crystal, functional, nearest Rh neighbor distance at the minimum-energy binding site [Å], height above the topmost atom of the clean surface at the most stable adsorption site [Å], Bader charge in the most favourable adsorption site [e], absolute Hirshfeld spin moment of the adatom at its most stable site [μB], "hcp versus fcc hollow energy difference, hcp minus fcc [eV]"
a single Pt adatom on Rh(111), PBEsol, 2.53, 2.01, -0.21, 0.00, 0.056